DFT results

Within r2SCAN, of the electrons alone, Ba2Sr2Ti3GeO12 [Pn-3m] is found to have a refractive index of 2.310 and a birefringence of 0.008.
Within DFT (PBEsol), tetragonal Lu₄ReTe₂ [No. 140] is found to have a volume of 26.3 Å³ per atom.
Within DFT (r2SCAN), orthorhombic Li₄ZnO₃ [No. 44] is found to have a volume of 9.3 Å³ per atom.
Within hybrid DFT (HSE06), trigonal Sr₂GaHf₂N₅ [No. 156] is found to have a computed least direct gap of 2.32 eV.
Within hybrid DFT (HSE06), YCu2ScTe4 [P2/m] is found to have a volume of 28.3 Å³ per atom.
Within hybrid DFT (HSE06), cubic dithallium telluride (Tl₂Te) [No. 225] is found to have a computed band gap of 0.00 eV.
Within DFT (r2SCAN), orthorhombic Ca₃La(BO₃)₃ [No. 40] is found to have a formation energy of -3.18 eV per atom.
Within vdW-DF-cx, orthorhombic Hg₂GeTe₃ [No. 36] is found to have a density of 7.50 g/cm³ and a states at Fermi level of 0.11 per eV per atom.
TlFe3Te3 [P21/m] was studied in DFT (r2SCAN), where its largest atomic moment equals 2.57 μB and its magnetisation equals 0.36 T.
Within r2SCAN+rVV10, cubic K3Sb [Fm-3m] is found to have a density of 2.70 g/cm³, an energy above competing phases of -65 meV/atom and a cohesive energy of 1.94 eV/atom. Experimentally, it has a density of 2.59 g/cm³ (cubic, X-ray density).
Within r2SCAN+rVV10, trigonal Li₂SnI₆ [No. 162] is found to have a density of 4.77 g/cm³, an energy above competing phases of 7 meV/atom and a cohesive energy of 2.54 eV/atom.
monoclinic CaSc₂S₄ [No. 11] (temperature: 300) was studied in Boltzmann equation in PET-MAD, on a structure that the potential relaxed and DFT didn't, where its mean lattice thermal conductivity at 300 K by the Boltzmann equation in a learned potential equals 4.31 W/(m K), its lattice thermal conductivity in its best direction at 300 K by the Boltzmann equation in a learned potential equals 6.92 W/(m K), its lattice thermal conductivity in its worst direction at 300 K by the Boltzmann equation in a learned potential equals 1.92 W/(m K), its ratio of the best direction's lattice thermal conductivity to the worst's at 300 K by the Boltzmann equation in a learned potential equals 3.61, its mean lattice thermal conductivity with one isotope of each element at 300 K by the Boltzmann equation in a learned potential equals 4.34 W/(m K) and its mean width of the phonons, as a share of their frequency, at 300 K by the Boltzmann equation in a learned potential equals 1.5 %.